{"compound": "monoclinic Co2NiPtSi8", "space_group": "#10", "method": "PET-OMat-S (machine-learned potential)", "K0 [GPa]": 164}
{"compound": "Zn2GeSiN4", "space_group": "Pc", "method": "LDA", "remark": "doubtful: it includes the strain energy of another functional's geometry", "formation enthalpy [eV per atom]": -0.76}
{"compound": "cubic ordered PbSe0.75S0.25", "space_group": "#221", "method": "MACE-MPA-0 (machine-learned potential)", "Debye temperature ΘD from the average sound velocity [K]": 182.7}
{"compound": "GaAl2As3", "space_group": "I-4m2", "system": "(100) surface, 8.0 Å film", "method": "r2SCAN+D3(BJ)", "remark": "doubtful: it includes the strain energy of another functional's geometry", "surface energy per unit area [J m⁻²]": 0.95}
{"compound": "RuGeS", "space_group": "Pmn21", "system": "neutral S interstitial, 24-atom cell, from the pure elements", "method": "PBE", "defect formation enthalpy ΔHf [eV]": 3.86}
{"compound": "rhombohedral InAlPAs", "space_group": "#160", "system": "(11-20)-oriented surface, film thickness 4.1 Å", "method": "PBE+D3(BJ)", "conduction band minimum below the vacuum level [eV]": 3.48}
{"compound": "hexagonal Zr3Ti2Si3", "space_group": "#193", "system": "Hf_Zr center, substitution level 1/12", "method": "BLYP", "density of states within about 0.4 eV of the Fermi energy [states/eV per atom]": 0.614}
{"compound": "PtNiGe2", "space_group": "P21/m", "system": "(010) surface, 3.6 Å film", "method": "r2SCAN+rVV10", "remark": "doubtful: it includes the strain energy of another functional's geometry", "surface energy per unit area [J m⁻²]": 1.30}
{"compound": "GaTe", "system": "neutral V_Te center in a sheet, biaxial ε∥ = +2.4%, cell size 36 atoms, Te-rich chemical potentials", "method": "MACE-MPA-0 (machine-learned potential)", "defect formation enthalpy ΔHf [eV]": 2.38}
{"compound": "Cd2AsPSe6", "system": "neutral Se_Cd center (site 2 of 2) in a sheet, calculated in a cell of 30 atoms", "method": "HSE06@PBE", "remark": "doubtful", "ionization potential [eV]": 6.11}
{"compound": "monoclinic ordered Ga0.75In0.25P", "space_group": "#8", "method": "GFN1-xTB (tight binding)", "volume per atom [Å³ per atom]": 23.2}
{"compound": "YBiTe3", "space_group": "R3m", "method": "PBE+D3(BJ)", "formation enthalpy [eV per atom]": -0.80}
{"compound": "GeBi2Sb2Te7", "space_group": "P3m1", "system": "neutral Te vacancy (site 7 of 7), 48-atom cell, from the pure elements", "method": "LDA", "remark": "doubtful: it includes the strain energy of another functional's geometry", "defect formation enthalpy ΔHf [eV]": 1.70}
{"compound": "rhombohedral Pb3CdTe4", "space_group": "#166", "system": "Ag_Cd center, substitution level 1/4", "method": "PBEsol", "calculated widest band gap in the vicinity of the Fermi level [eV]": 0.240, "calculated occupied-unoccupied gap [eV]": 0.000}
{"compound": "Na2MnCl4", "space_group": "Pbam", "system": "(010) surface, 5.9 Å film", "method": "PBEsol", "largest single-site spin moment (m_max) [μB]": 4.274}
{"compound": "fcc Pd", "system": "(110)-oriented surface, film thickness 9.7 Å", "method": "PBE", "surface energy per unit area [J m⁻²]": 1.63, "expt.": "Pd (fcc, Fm-3m): mean surface energy 2.1 J/m²"}
{"compound": "IrCoNiCu", "space_group": "Pmm2", "system": "(110) surface, 6.4 Å film", "method": "PBE", "remark": "doubtful", "spin polarization near EF [%]": -35.69}
{"compound": "monoclinic NiCu5", "space_group": "#12", "method": "optB88-vdW", "volume per atom [Å³ per atom]": 11.9}
{"compound": "TiSSe", "system": "neutral Se vacancy in a sheet, 36-atom cell", "method": "HSE06", "remark": "doubtful", "ionization potential [eV]": 5.55}
{"compound": "monoclinic Ca10ZnCdO12", "space_group": "#12", "method": "r2SCAN", "remark": "doubtful", "hole effective mass mh* harmonically averaged over directions [m0]": 1.443}
{"compound": "monoclinic InNbP2Br2", "space_group": "#6", "method": "PBE+D3(BJ)", "remark": "doubtful: the gap is so narrow that the bands may be crossed or inverted", "calculated min. direct gap [eV]": 0.676}
{"compound": "monoclinic SnPtS2Te2", "space_group": "#8", "system": "As_Te center (site 3 of 3), substitution level 1/8", "method": "SCAN", "calculated occupied-unoccupied gap [eV]": 0.000}
{"compound": "monoclinic ordered Sc0.5In0.5N", "space_group": "#12", "system": "(010)-oriented surface, film thickness 4.8 Å", "method": "PET-OMat-S (machine-learned potential)", "surface energy per unit area [J m⁻²]": 2.09}
{"compound": "covellite CuS", "space_group": "P63/mmc", "system": "(0001) surface, 5.4 Å film", "method": "PBE+D4", "density of states within about 0.2 eV of the Fermi energy [states/eV per atom]": 0.545}